Compound	Symmetry	Functional	Formation energy per atom [eV per atom]
Ba3ZnO4	#167	r²SCAN	-2.5